Computed values

1. zinc-blende InP (F-43m), C on P's site next to P on In's site, charge 0, spin 1/2, about Cs symmetry, nucleus: P with 3 In at 2.56 to 2.58 Å and 1 P at 2.60 Å, with the most spin: PBEsol on HSE06 geometries (remark: the isotropic part lacks core polarization; in a test radical the isotropic part was over 25% off the all-electron value) isotropic hfcc a(³¹P) 594 MHz, dipolar ³¹P hyperfine coupling T (A∥ = A_iso + 2T) 49.4 MHz
2. TiSi (titanium silicide) (Pnma), vacancy-assisted Au migration, on the Ti site, paired with a V_Ti, axes b < c < a: r2SCAN meta-GGA net Bader charge of the Au atom in the transition state -0.81 e, magnetic moment of Au at the transition state 0 μB, V_rel (saddle point) 8.2 Å³, d_min(Au-Si) at the TS 2.44 Å, d_min(Au-Ti) at the TS 2.99 Å
3. a-InGaZnO (In:Ga:Zn = 2:1:3), Zn atom (bonded to 4 O; 3.26 Å from the defect) at an O vacancy holding one H (charge -1; as H on metal; the missing O was bonded to 1 In and 2 Zn; nearest metals Zn at 1.2 Å, In at 1.8 Å, Zn at 2.0 Å, Zn at 3.2 Å and Zn at 3.3 Å): r2SCAN meta-GGA (remark: such values missed their lab check; a learned potential made the glass; it may ionize in a larger cell; metals trap two of the electrons, and in HSE06 such forms are almost never as stable as charge +1) ⁶⁷Zn quadrupole coupling constant (C_Q) -29.1 MHz, electric field gradient asymmetry parameter 0.50
4. otherwise H-passivated Si(001)-(2×1) surface, band of the Si-C stretch of CH3 bonded to Si (one mode per cell) at the reacting site after the step SiH3CH3(g) → SiH3* + CH3* (at the two atoms of one dimer (bare Si and bare Si)), computational cell 2.4 nm² in area: r2SCAN+rVV10 (remark: the product may have lower forms) harmonic frequency 679 cm⁻¹, harmonic frequency with H replaced by D 633 cm⁻¹
5. GaAs (gallium arsenide) (F-43m), Cu interstitial at the Ga core of the vacancy-type Frank partial, 1/3⟨111⟩ partial dislocation, line along ⟨110⟩, fault in the (111) plane, core configuration of lowest energy found, periodic images of the defect 16.0 Å apart along the line: dielectric-dependent r2SCAN hybrid on r2SCAN geometries (remark: the same calculation in r2SCAN missed its lab check in Si; includes the potential of a charged line, which depends on the cell) defect–dislocation binding energy for q = +1, positive for attraction 0.69 eV
6. HfSiO4 (I4_1/amd), Sn-on-Hf substitution, μ_tot(q = -1) = 1 μB, μ_tot(q = -2) = 0 μB: r2SCAN meta-GGA (remark: one charge is never the lowest (negative U); such barriers missed their lab check, and real ones can be far lower) classical barrier for electron capture at charge state -1 (configuration-coordinate diagram) 0.04 eV, Marcus barrier for electron capture in charge state -1 0.04 eV, classical barrier to hole trapping by the defect in charge state -2, from configuration-coordinate curves 2.50 eV, Marcus barrier height for hole trapping at the defect with charge -2 2.01 eV
7. single Au atom adsorbed at a close-packed step of Ir(100): transition-state theory on r2SCAN+rVV10 (remark: this method missed its lab check on barriers) single-path rate of terrace migration by hopping at 25 °C 170 s⁻¹, single-path rate of terrace migration by hopping at 100 °C 17000 s⁻¹, single-path rate of terrace migration by hopping at 250 °C 3.5e+06 s⁻¹, single-path rate of terrace migration by hopping at 400 °C 6.5e+07 s⁻¹
8. Ge(100)-(2×1) with one SH and one H coadsorbed on each dimer in a non-alternating arrangement along the row, Hf atom (in Cl3Hf; bonded to 3 Cl, and to 2 S of the surface) of the adsorbed product of the step S-H* + HfCl4 → S-HfCl3* + HCl, adsorbate coverage of 0.78 per nm²: HSE06 ΔSCF on r2SCAN+rVV10 geometries (remark: its lab check passed, but had no case like this; its calibration, in a metal, may not carry over; the product may have lower forms; less sure, as electrons probably drifted into a level that the hole pulls down; less sure for a transition metal in a compound) Hf 4f7/2 core-level binding energy (CLBE, from the surface's pre-adsorption vacuum level, aligned to one measured peak) 21.75 eV